Calculated properties

monoclinic ZrO2 (space group P21/c), C on O's site next to Si on Zr's site, charge -1, spin 1/2, on the O site with 4 Zr at a mean 2.21 Å, about C1 symmetry, nucleus: Zr with 6 O at 2.07 to 2.31 Å and 1 C at 2.57 Å, 2.57 Å from the atom with the most spin / DD-PBE0 on HSE06 geometries (remark: this charge is never the stable one; the isotropic part lacks core polarization) / ⁹¹Zr anisotropic hyperfine coupling constant b (A∥ = a + 2b) -2.46 MHz